| Compound | Space group | Method | Remark | net spin moment [μB/atom] |
|---|---|---|---|---|
| Mg32Rh31AgSi32 | Cm, no. 8 | DFT-r2SCAN | - | 0.0 |
| Tl3AsSe3 (thallium arsenic selenide) | R3m, no. 160 | r2SCAN+rVV10 | - | 0.0 |
| ScWN3 | R3c | DFT-r2SCAN | - | 0.0 |
| Mg3ZnTe4 | Pmn21 | DFT-r2SCAN | - | 0.0 |
| AlGeO3 | P-31m | r2SCAN+rVV10 | - | 0.0 |
| NaSbSe2 | R-3m, no. 166 | r2SCAN+rVV10 | - | 0.0 |
| Pr3Ni4Ga4 | Immm, no. 71 | DFT-r2SCAN | 4f moments left out | 0.0 |
| Mn3Ni7 | C2/m, no. 12 | DFT-r2SCAN | the magnetic order is undecided | 1.6 |
| MgIr2Al | Fm-3m | DFT-r2SCAN | - | 0.0 |
| Y6CrGe2S14 | P1 | r2SCAN+rVV10 | the magnetic order is undecided | 0.2 |
| SnGe4O9 | C2, no. 5 | r2SCAN+rVV10 | - | 0.0 |
| Pt2Si (diplatinum silicide) | P-62m, no. 189 | DFT-r2SCAN | - | 0.0 |
| Mn13Ga4Ge2Sb2O28 | C2/m, no. 12 | r2SCAN+U | the magnetic order is undecided | 0.1 |
| rhodochrosite (manganous carbonate) | - | r2SCAN+U+rVV10 | - | 0.0 |
| SbTeS5 | P1, no. 1 | r2SCAN+rVV10 | - | 0.0 |
| ordered Hf2In2.5Al0.5 | P4/m, no. 83 | r2SCAN+rVV10 | - | 0.0 |
| PbCd15Se16 | Im-3m, no. 229 | B3LYP | - | 0.0 |
| Sr3P2 (tristrontium diphosphide) | C2/m, no. 12 | r2SCAN+rVV10 | - | 0.0 |
| La7TiNb24O72 | P1, no. 1 | DFT-r2SCAN | - | 0.0 |
| Cd11Zn4HfTe16 | I-42m, no. 121 | r2SCAN+rVV10 | the magnetic order is undecided | 0.1 |
| SrMo2O4(AsO4)2 | P21/c, no. 14 | DFT-HSE06 | - | 0.0 |
| titanite-type CaAlTaO5 | - | DFT-HSE06 | - | 0.0 |
| Ni2PtSi4 | Pnma | DFT-r2SCAN | - | 0.0 |
| Sc3Ga2Ge3 | I4cm, no. 108 | DFT-r2SCAN | - | 0.0 |